Computed values

compound & space group & case & theory & remark & result \\
\hline
a Si dangling bond (backed by three Si) near the interface of HfO2 on Si(001) & - & 0.6 Å into the Si from interface 1, the upper (001) face of Si against HfO2, total charge 0, reaction: Si• + NH3 → Si-NH2 + H & HSE06 hybrid DFT & one path at one site in one model; the bonds that change differ from those named; the released atom ends up bonded, not free; not checked against measurements & relative energy of the transition state (zero: separated neutral dangling bond and NH$_3$ gas molecule) 1.69 eV \\
zinc-blende GaP & F-43m & interstitial Cl, in the lowest form on its migration path & r2SCAN meta-GGA & a rival form or path lies close; not checked against measurements & Ω$_{rel}$ for q = -1 with E$_F$ at the valence-band maximum 25.9 Å³; defect relaxation volume in charge state -1 at E$_F$ = E$_{CBM}$ 29.0 Å³ \\
Ga$_2$O$_3$ in the amorphous phase & - & Ga atom (bonded to 4 O; 3.15 Å from the defect) at an O vacancy holding one H (charge -1; as H on metal; the missing O was bonded to 3 Ga; nearest metals Ga at 1.7 Å, Ga at 1.9 Å, Ga at 2.1 Å, Ga at 3.1 Å and Ga at 3.3 Å) & r2SCAN meta-GGA & such values missed their lab check; a learned potential made the glass; metals trap two of the electrons; includes a lasting rearrangement of the glass & ⁷¹Ga NMR quadrupolar coupling parameter C_Q 18.4 MHz; quadrupolar asymmetry parameter η$_Q$ 0.83 \\
subsurface interstitial O under the Ti(0001) surface & - & 1.9 O atoms/nm², most stable site up to 2.15 Å deep & BEEF-vdW on rescaled rev-vdW-DF2 geometries & the same calculation in rev-vdW-DF2 missed its lab check on pure metals; magnetic, but relaxed without spin & energy of absorption of oxygen with respect to gaseous H$_2$O minus H$_2$ (negative when exothermic) -2.56 eV; energy difference ΔE with respect to O at the surface adsorption site 1.00 eV \\
encounter complex Sc(N(CH$_3$)$_2$)3·O preceding the gas-phase abstraction that forms Sc(CH$_3$NCH$_2$)(N(CH$_3$)$_2$)2 + OH & - & spin multiplicity 3 & ωB97M-V//ωB97X-D3(BJ) & not checked against measurements & relative enthalpy at 298 K (vs. separated reactants) -228.2 kJ/mol \\
(0001) surface of LaF$_3$ & - & ligand transfer F* + SiBr(CH3)3 → Br* + SiF(CH3)3, which hands Br to a top La atom (originally bonded to 9 F), surface area of 1.33 nm² per cell & ωB97M-V//r2SCAN+rVV10 & not checked against measurements & lowest bound-state energy found, referenced to the separated reactants -1.54 eV; E(separated products) − E(most strongly bound state found) 0.84 eV \\
CH$_4$ over fluorinated c-Y$_2$O$_3$(111) (bixbyite, 9.3 F per nm²) & - & 0.52 intact molecules per nm² & rev-vdW-DF2//r2SCAN+rVV10 & not checked against measurements; one of several forms of this termination & E$_{ads}$ (negative for stable adsorption) -0.15 eV \\
a-InGaZnO$_4$ model prepared by cooling at 3 K/ps & - & O atom (bonded to 2 In and 1 Zn; 3.79 Å from the defect) at an O vacancy with one H 3.4 Å away (charge -1; as H on metal; the missing O was bonded to 2 Ga and 2 Zn; the metals nearest to the vacant site are Zn at 1.3 Å, Zn at 1.6 Å, Ga at 2.3 Å, In at 2.8 Å and Ga at 3.2 Å) & LAK on r2SCAN geometries & such values missed their lab check; a learned potential made the glass; it may ionize in a larger cell; metals trap two of the electrons, and in HSE06 such forms are almost never as stable as charge +1 & oxygen-17 quadrupolar coupling C_Q 4.30 MHz \\
aluminum nitride & - & S–Zr complex ($\mathrm{S_{N}}$–$\mathrm{Zr_{Al}}$), charge +1, spin 1/2, about Cs symmetry, nucleus: Al with 4 N at 1.86 to 1.90 Å, 3.23 Å from the atom with the most spin, mean of 2 alike & DD-PBE0 on HSE06 geometries & the sign means little, as η is near 1 & e²qQ/h of ²⁷Al -2.93 MHz \\
N on O's site near the interface of amorphous SiO2 on amorphous InGaZnO4 & - & 0.8 Å into the amorphous InGaZnO4 from interface 1, at a site bonded to 1 Ga + 1 In + 1 Si & HSE06 hybrid DFT & one site in one model & spin-only total magnetic moment of the supercell, charge state +4 1 μ_B; N–O bond length, the shortest bond of the N atom, in charge state +4 1.261 Å; IAO charge on the nitrogen atom (q = +4) 0.14 e; Hirshfeld spin on the main spin-bearing atom, N, q = +4 0.53 μ_B \\
In-Ga-Zn oxide (amorphous, 1:4:1 metal atomic ratio) & - & Ga atom (bonded to 4 O; 2.64 Å from the defect) at an O vacancy holding two H (charge +2; as one H on metal and a hydroxyl; the missing O was bonded to 2 Ga and 1 Zn; nearest metals Ga at 1.9 Å, Ga at 2.2 Å, Zn at 2.6 Å, Ga at 3.0 Å and Ga at 3.6 Å) & HSE06 on r2SCAN geometries & such values missed their lab check; a learned potential made the glass & ⁷¹Ga NMR quadrupolar coupling parameter C_Q 12.0 MHz \\
Al_4 cluster supported on bare rutile TiO$_2$(110) & - & adsorption only, no surface reaction & r2SCAN+rVV10 & this method missed its lab check; an atom lies within the surface; the lowest form lies wholly beneath the top layer; the two forms lie at unlike depths, so it's no preference of shape; depends on the slab's thickness & ΔE(upright or heaped − flat-lying) 3.10 eV \\